Compound & Space group & Case & Method & Surface energy [J/m2] \\
\hline
intermetallic ZrFe3 (10-13) & P6_3/mmc & - & r2SCAN & 2.45 \\
intermetallic ZrInAl (116) & I4_1/amd & - & r2SCAN+rVV10 & 1.52 \\
AsTe3 & R-3m & (10-14) surface & r2SCAN+rVV10 & 0.30 \\
Mg3TeSe2 (33-1) & Cc & - & r2SCAN & 0.48 \\
Ta2Ru & I4/mmm & (105) surface & r2SCAN & 2.69 \\
scandium(III) sulfide (013) & Fddd & - & r2SCAN & 0.56 \\
copper tin sulfide CuSn4S8 & F-43m & (211)-oriented surface & r2SCAN & 0.18 \\
vanadium gallium carbide V5GaC2 & Immm & (012)-oriented surface & r2SCAN & 2.72 \\